Simulation summary

r2SCAN meta-GGA gives a (100) slab of MgInAl [P4/nmm] (6.2 Å film) an E_surf of 0.59 J m-2.
r2SCAN meta-GGA gives Cd4Ge4As3P5 [Cm] (remark: doubtful: it includes the strain energy of another functional's geometry) a mixing enthalpy with respect to Cm CdGeP2 and Cm CdGeAs2 of -8.063 meV/atom.
r2SCAN meta-GGA gives HgAsP [P3m1] (remark: doubtful: it includes the strain energy of another functional's geometry) a formation energy per atom of 0.07 eV/atom.
GGA-PBEsol gives germanium-site silicon (3-fold site) in La3Co2Ge4 [C2/m] (1 in 12) a DOS within ~0.4 eV of E_F of 0.653 states/eV per atom.
r2SCAN meta-GGA gives Pb2Ti3O8 [C2/m] a formation energy per atom of -2.71 eV/atom.
GGA-PBEsol gives neutral boron in an interstitial position in TaNb6C3N4 [Cm] (42-atom cell, from the pure elements) a formation energy of -1.98 eV.
r2SCAN meta-GGA predicts that a (100) slab of tetragonal barium dioxide [I4/mmm] (15.1 Å film) has a conduction band minimum below the vacuum level of 1.33 eV.
optB88-vdW gives a (11-20) slab of SrAs [P-6m2] (14.4 Å film) (remark: doubtful: it includes the strain energy of another functional's geometry) an E_surf of 0.93 J m-2.
DFT-LDA predicts that Mn3InGaAl [Pm] has a calculated band gap of 0.00 eV.
GGA-PBEsol gives a (001) slab of CaCu4P2 [P42/mnm] (7.5 Å film) a work function φ of 4.39 eV.
MVS predicts that the neutral platinum vacancy (site 2 of 2) in Ti2MnPt2CuAl2 [P-4m2] (32-atom cell) has a DOS within ~0.4 eV of E_F of 0.464 states/eV per atom.
HSE06 hybrid DFT predicts that the neutral germanium vacancy (site 1 of 2) in La8Ge5As [I-4] (28-atom cell) has a DOS within ~0.4 eV of E_F of 0.686 states/eV per atom.
r2SCAN meta-GGA gives zinc-site silver in LaPt2Zn3 [P6/mmm] (1 in 18) a unit cell dimension a of 5.460 Å, a unit-cell parameter c of 4.229 Å, an average of the 8 shortest interatomic distances from the doping site of 2.756 Å and a relative change in mean atomic volume of 0.580 %.
HSE06 hybrid DFT gives a (11-20) slab of RuCoCu2Al6 [P3m1] (4.1 Å film) a calculated band gap of 0.00 eV.
HSE06 hybrid DFT predicts that In4PAs3 [R-3m] has a DOS within ~0.4 eV of E_F of 0.405 states/eV per atom.
r2SCAN meta-GGA gives a (100) slab of TiAg4 [I4/m] (6.4 Å film) a mean NN distance of 2.815 Å, a film thickness t from the outermost nuclear positions of 5.718 Å and a smallest interatomic separation of 2.799 Å.